Computed values

At the r2SCAN level, a neutral missing strontium atom in Sn<sub>2</sub>Al<sub>2</sub>Sr<sub>3</sub> [Immm] (site 4j at 0.5 0 0.18, Sr-rich) shows a formation energy E<sub>f</sub> of 2.31 eV.

According to HSE06, a (001)-oriented surface of RbYSeO<sub>3</sub>Cl<sub>2</sub> [P-1] (terminated by Rb over Cl, Cl, Se, O and O, from the bulk band edges) has an IP of 7.23 eV.

At the r2SCAN+rVV10 with HSE06 band edges level, a missing dysprosium atom in DyKS<sub>2</sub> [R-3m] (in the growth that favours it most) (remark: further charges may be stable) shows a ΔE<sub>f</sub>(q = +3) with the Fermi energy at the VBM of 1.76 eV, a ΔE<sub>f</sub>(q = +2) with the Fermi energy at the VBM of 2.17 eV, a ΔE<sub>f</sub>(q = +1) with the Fermi energy at the VBM of 2.48 eV, a ΔE<sub>f</sub>(q = 0) with the Fermi energy at the VBM of 3.90 eV, a ΔE<sub>f</sub>(q = -1) with the Fermi energy at the VBM of 4.82 eV and a ΔE<sub>f</sub>(q = -2) with the Fermi energy at the VBM of 5.87 eV.

At the r2SCAN+rVV10 level, a neutral Te vacancy in CuAlCr4Te8 [F-43m] (site 16e at 0.87 0.87 0.87, Te-rich) shows a formation energy without structural relaxation of 2.99 eV and a Δμ<sub>tot</sub> of 2 Bohr magnetons.